Calculated properties

Within r2SCAN+rVV10, the (001) surface of InSbTe3 (space group P21/m) is found to have a work function of 5.00 eV. Within r2SCAN meta-GGA, titanium tin oxide (Ti3SnO) (space group Pm-3m, #221) is found to have a bulk modulus of 135 GPa. cubic O3PbTi (space group Pm-3m, #221) was studied in r2SCAN meta-GGA, where its density-of-states mass of the electrons equals 5.93 mₑ, its density-of-states mass of the holes equals 1.12 mₑ, its mean hole mass in r2SCAN equals 0.48 mₑ, its electrons' least distance to the next band, among the states near their edge equals 0.00 eV, its electron mass in the lightest direction equals 0.75 mₑ and its electron mass in the heaviest direction equals 0.75 mₑ. Within r2SCAN meta-GGA, yttrium hafnium nitride (YHf4N4) (space group I4/m, #87) is found to have a bulk modulus of 215 GPa. Within r2SCAN+U, vanadium oxide (VO) (space group Pmmn, #59) is found to have a shear modulus of 105 GPa and a Young's modulus of 264 GPa. Within r2SCAN meta-GGA, ThCr2Si2-type Co2P2Pr is found to have a shear modulus of 66 GPa and a Young's modulus of 167 GPa. Within r2SCAN meta-GGA, Cu2CdGeTe3S (space group Cm) is found to have a shear modulus of 24 GPa and a Young's modulus of 63 GPa. The (001) face of strontium tin selenide (SrSn3Se4) (space group Pm, #6) was studied in r2SCAN+rVV10, where its surface energy equals 0.50 J/m². The (100) face of vanadium oxide (V3O7) (space group C2/c, #15) was studied in r2SCAN+U, where its adsorption energy of NH3 on a metal or metalloid ion equals -1.23 eV. scandium aluminum silicide (Sc2AlSi2) (space group P4/mbm, #127) was studied in r2SCAN meta-GGA, where its volume equals 17.3 Å³ per atom. Within HSE06 hybrid DFT, alpha-Bi2Se3 is found to have a computed least direct gap of 1.03 eV and a computed band gap with spin-orbit coupling of 0.34 eV. In the lab, it shows a band gap of 0.27 eV (tetradymite, 298 K). Within r2SCAN+rVV10, Ag2HfSSe2 (space group Cmc21, #36) is found to have a volume of 24.7 Å³ per atom. the Dy-Mn-Sn compound DyMn6Sn6 (space group P6/mmm, #191) was studied in r2SCAN meta-GGA, where its shear modulus equals 50 GPa and its Young's modulus equals 119 GPa. Within r2SCANh, barium indium nitride (Ba3InN) (space group C2/m, #12) (remark: the magnetic order is undecided) is found to have a net moment of 0.00 μB per atom. Within r2SCAN meta-GGA, the (2-1-12) face of Ba-Pt-Zn compound Ba6Pt2Zn (space group P-31m, #162) is found to have a work function of 2.33 eV. GeNa2O6U (space group P21/m, #11) was studied in r2SCAN+rVV10, where its volume equals 14.6 Å³ per atom.